Simulation summary

aqueous equilibrium [Sb(OH)4]⁻ + C4H6O6 ⇌ [Sb(C4H3O6)(OH)]⁻ + 3 H2O, ligand, in any protonation state: L-tartrate | LC-ωPBE-D3(BJ)/SMD//B3LYP-D4 with no outer waters (remark: not checked against measurements, and ωB97M-V/SMD's mean absolute error on binding constants is 8.1 log units) | log10 of the equilibrium constant at 25 °C: 17.3
reaction of [Ge(OH)₄] with H⁺ and Cl⁻ in water to give [GeCl(OH)₃] and H₂O | PBE0-D3(BJ)/SMD//B3LYP-D4 with no outer waters and a literature proton hydration energy (remark: not checked against measurements, and ωB97M-V/SMD's mean absolute error on binding constants is 8.1 log units) | log10 of the equilibrium constant at 25 °C: 6.2
reaction of [NbOF(OH)₃(H₂O)]⁻ with HF in water to give [NbOF₂(OH)₂(H₂O)]⁻ and H₂O | PBE0-D3(BJ)/SMD//B3LYP-D4 with 12 explicit outer waters (remark: not checked against measurements, and ωB97M-V/SMD's mean absolute error on binding constants is 1.8 log units) | log10 of the equilibrium constant at 25 °C: 7.1
reaction [GeF(OH)₅]²⁻ + HF ⇌ [GeF₂(OH)₄]²⁻ + H₂O in aqueous solution | r2SCAN-D4/SMD//B3LYP-D4 with no outer waters (remark: not checked against measurements, and ωB97M-V/SMD's mean absolute error on binding constants is 8.1 log units) | log10 of the equilibrium constant at 25 °C: 11.2
aqueous-phase ligand substitution step [HfCl₂(OH)₄]²⁻ + H⁺ + Cl⁻ ⇄ [HfCl₃(OH)₃]²⁻ + H₂O | ωB97M-V/SMD//B3LYP-D4 with 12 explicit outer waters plus a DLPNO-CCSD(T) correction found without them (remark: not checked against measurements, and ωB97M-V/SMD's mean absolute error on binding constants is 1.8 log units) | log10 of the equilibrium constant at 25 °C: 4.0
reaction [Si(C₂H₄NO₂)(OH)₃] + C₂H₅NO₂ ⇌ [Si(C₂H₄NO₂)₂(OH)₂] + H₂O in aqueous solution, ligand, in any protonation state: glycinate | ωB97M-V/SMD//B3LYP-D4 with 12 explicit outer waters (remark: not checked against measurements, and ωB97M-V/SMD's mean absolute error on binding constants is 1.8 log units) | log10 of the equilibrium constant at 25 °C: 1.2 | standard Gibbs energy of reaction at 25 °C: -6.8 kJ/mol
reaction [WO₂(OH)₂(H₂O)₂] + C₂H₄O₂ ⇌ [WO₂(C₂H₄O₂)(OH)₂(H₂O)] + H₂O in aqueous solution, ligand, in any protonation state: acetate | ωB97M-V/SMD//B3LYP-D4 with no outer waters (remark: not checked against measurements, and ωB97M-V/SMD's mean absolute error on binding constants is 8.1 log units) | log10 of the equilibrium constant at 25 °C: -0.1 | standard Gibbs energy of reaction at 25 °C: 0.4 kJ/mol
reaction of [As(OH)₃] with H⁺ and Cl⁻ in water to give [AsCl(OH)₂] and H₂O | ωB97M-V/C-PCM//B3LYP-D4 with no outer waters and a literature proton hydration energy (remark: not checked against measurements, and ωB97M-V/SMD's mean absolute error on binding constants is 8.1 log units) | log10 of the equilibrium constant at 25 °C: -2.3
the aqueous equilibrium [WO3(OH)]⁻ + H2O2 ⇌ [WO2(O2)(OH)]⁻ + H2O, ligand, in any protonation state: peroxide | ωB97M-V/SMD//B3LYP-D4 with 12 explicit outer waters (remark: not checked against measurements, and ωB97M-V/SMD's mean absolute error on binding constants is 1.8 log units) | log10 of the equilibrium constant at 25 °C: 3.1 | standard Gibbs energy of reaction at 25 °C: -17.5 kJ/mol
the aqueous equilibrium [VO2(OH)2]⁻ + HF ⇌ [VO2F(OH)]⁻ + H2O | ωB97M-V/SMD//B3LYP-D4 with no outer waters (remark: not checked against measurements, and ωB97M-V/SMD's mean absolute error on binding constants is 8.1 log units) | log10 of the equilibrium constant at 25 °C: 8.0 | standard Gibbs energy of reaction at 25 °C: -45.7 kJ/mol
reaction of [VOF₃(OH)(H₂O)]⁻ with HF in water to give [VOF₄(H₂O)]⁻ and H₂O | PBE0-D3(BJ)/SMD//B3LYP-D4 with no outer waters (remark: not checked against measurements, and ωB97M-V/SMD's mean absolute error on binding constants is 8.1 log units) | log10 of the equilibrium constant at 25 °C: 6.7
reaction [Si(OH)₄] + C₂H₆O₂ ⇌ [Si(C₂H₅O₂)(OH)₃] + H₂O in aqueous solution, ligand, in any protonation state: ethylene glycol | ωB97M-V/SMD//B3LYP-D4 with 12 explicit outer waters (remark: not checked against measurements, and ωB97M-V/SMD's mean absolute error on binding constants is 1.8 log units) | log10 of the equilibrium constant at 25 °C: -1.7 | standard Gibbs energy of reaction at 25 °C: 9.6 kJ/mol